Computed values

Formula & Symmetry & Functional & In4NPAs2–Al4NPAs2 mixing energy (Pmm2 endmembers as reference) [meV atom⁻¹] \\
\hline
orthorhombic AlIn3NPAs2 & Pmm2 & PBEsol & 26.86 \\